DFT results

Task: estimate the r2SCAN meta-GGA result for the Si_Ge defect (12-fold site) in Ta8Ge5 (tantalum germanide) (R-3m, #166) (1 out of 10).
Answer: DOS near E_F (about ±0.4 eV) 0.547 states/eV per atom

Q: What does r2SCAN meta-GGA give for a neutral Si vacancy in YbRu2Si2 (I4/mmm) (25-atom cell) (remark: doubtful: the average over energy may be far from the value at the Fermi level itself, and can even change the other way)?
A: The DOS near E_F (about ±0.4 eV) is 3.028 states/eV per atom.

Q: What does OFR2 give for Ti4Fe4Co3IrIn4 (P-43m, #215) (remark: doubtful: it includes the strain energy of another functional's geometry)?
A: The enthalpy of mixing ΔH_mix from the F-43m end members TiFeIrIn and TiFeCoIn is 4.276 meV/atom.

Task: estimate the HSE06 hybrid DFT result for the (11-20) surface of VGaO2 (vanadium gallium oxide) (R-3m, #166) (4.1 Å thin film).
Answer: DOS near E_F (about ±0.2 eV) 0.288 states/eV per atom

Q: What does r2SCAN meta-GGA give for cubic double perovskite Ba2ZnReO6?
A: The largest single-site spin moment (m_max) is 0.561 Bohr magnetons.

Task: estimate the optB86b-vdW result for the (110) surface of Pd3In2Sb (Cmcm) (12.2 Å film).
Answer: DOS near E_F (about ±0.2 eV) 0.485 states/eV per atom

Q: What does MS1 give for the (110) surface of MoCu (P4/mmm) (9.1 Å film)?
A: The work function φ is 4.21 eV.

Q: What does r2SCAN meta-GGA give for the Sc_Zr defect (13-fold site) in Co2Zr3Si4 (cobalt zirconium silicide) (C2/m, #12) (1 out of 9)?
A: The DOS near E_F (about ±0.4 eV) is 0.550 states/eV per atom.

Q: What does DFT (PBEsol) give for the (110) surface of VW2Si6 (vanadium tungsten silicide) (I4/mmm, #139) (9.0 Å thin film)?
A: The surface energy is 2.50 J/m².

Task: estimate the BLYP result for the Pb_La defect in hexagonal La2O3 (P-3m1, #164) (1 out of 18).
Answer: total spin magnetic moment of the cell 1 Bohr magnetons and largest single-site spin moment (m_max) 0.151 Bohr magnetons

Q: What does DFT (PBEsol) give for the Ni_Cu defect in La2Pd3CuAl4 intermetallic (P-4m2, #115) (1 out of 4)?
A: The substitution energy is -0.32 eV.

Task: estimate the BEEF-vdW result for Mg14YSc intermetallic (P4/mmm, #123).
Answer: DOS near E_F (about ±0.4 eV) 0.529 states/eV per atom

Task: estimate the HISS result for NiBi2F8 (nickel bismuth fluoride) (C2/m, #12) (remark: not the ground state; doubtful: the k-points may have missed a band edge, or a crossing of bands).
Answer: calculated band-gap energy 6.24 eV

Q: What does DFT (PBEsol) give for the (11-20) surface of Cu4Al3 intermetallic (R3m, #160) (6.8 Å thin film)?
A: The surface energy is 1.35 J/m².

Q: What does r2SCAN meta-GGA give for YScPd (P-62m)?
A: The a is 7.079 Å, the unit-cell edge length c is 4.780 Å, the volumetric mass density is 5.770 g cm⁻³, the mean nearest-neighbour (NN) spacing is 2.756 Å and the minimum interatomic distance is 2.655 Å.

Q: What does mBEEF give for TiVN (titanium vanadium nitride) (Cmmm, #65)?
A: The calculated band-gap energy is 0.00 eV.

Task: estimate the B3LYP result for Br substituting for Se (site 1 of 5) in Hf3ZrS3Se5 (P1) (1 in 10).
Answer: calculated widest DOS gap near the Fermi level E_F 0.972 eV and calculated HOMO-LUMO energy gap ΔE_HL 0.000 eV

Q: What does HSE06 hybrid DFT give for a (010)-oriented film of Sr4RhAg intermetallic (around 14 Å in thickness, indices relative to the ordered structure's axes)?
A: The DOS near E_F (about ±0.2 eV) is 0.558 states/eV per atom.

Task: estimate the r2SCAN meta-GGA result for Rb2LiRhBr6 (rubidium lithium rhodium bromide) (P-3m1, #164).
Answer: calculated band-gap energy 1.74 eV

Task: estimate the vdW-DF2 result for Se substituting for C in Mo2GaC MAX phase (P63/mmc) (1 in 8).
Answer: substitution energy 2.46 eV

Task: estimate the SCAN+rVV10 result for a neutral Pt vacancy (4-fold site) in Sr2Pt4Si3 (C2) (36-atom cell, from the pure elements) (remark: doubtful: it includes the strain energy of another functional's geometry).
Answer: formation energy E_f 1.85 eV

Q: What does HSEsol give for Cs2NaAs (cesium sodium arsenide) (P6_3/mmc, #194)?
A: The hole effective mass (harmonic mean over directions) is 2.405 m0.

Q: What does BEEF-vdW give for Tl3SeF (P2_1/m, #11) (remark: doubtful: it includes the strain energy of another functional's geometry)?
A: The formation enthalpy is -0.93 eV/atom.

Q: What does SOGGA give for the (001) surface of Ti2W2C3 (titanium tungsten carbide) (C2/m, #12) (15.4 Å thin film)?
A: The work function φ is 4.05 eV.

Q: What does DFT (PBEsol) give for Ta3VW4 intermetallic (P4/mmm, #123)?
A: The formation enthalpy is -0.07 eV/atom.

Task: estimate the r2SCAN meta-GGA result for BaCaSb (barium calcium antimonide) (P4/nmm, #129).
Answer: average volume per atom 37.3 Å^3/atom

Q: What does DFT-LDA give for the (010) surface of ordered InP0.5Sb0.5 (Cm, #8) (10.9 Å thin film) (remark: doubtful: it includes the strain energy of another functional's geometry)?
A: The surface energy is 0.61 J/m².

Q: What does r2SCAN meta-GGA give for Y6Zn5Al (Cmmm)?
A: The DOS near E_F (about ±0.4 eV) is 0.724 states/eV per atom.

Task: estimate the optB88-vdW result for CoAu2CuSn4 intermetallic (P2/m, #10).
Answer: DOS near E_F (about ±0.4 eV) 0.496 states/eV per atom

Task: estimate the DFT (PBEsol) result for Cd substituting for Mn in B2 MnPd (Pm-3m) (1 in 16).
Answer: DOS near E_F (about ±0.4 eV) 0.611 states/eV per atom, spin polarization near E_F -4.03 %, total spin magnetic moment of the cell 4.311 Bohr magnetons and largest single-site spin moment (m_max) 3.882 Bohr magnetons

Task: estimate the r2SCAN meta-GGA result for the Sb_P defect (next to 2 Hf and 4 Zr) in ordered Hf0.25Zr0.75P (Pm-3m, #221) (1 out of 16).
Answer: a 5.312 Å, mean dopant–neighbour distance over the 6 closest atoms 2.833 Å and relative change in volume per atom 2.171 %

Task: estimate the HSEsol result for the Si_Ge[0] defect (next to 2 Ge and 2 Sn) in Sn5Ge5Si2 (Cm, #8) (supercell size: 36 atoms).
Answer: DOS near E_F (about ±0.4 eV) 0.036 states/eV per atom